Formula & Space group & Theory & Theoretical energy gap [eV] \\
\hline
NaTiSe4 & #14 & DSH & 1.95 \\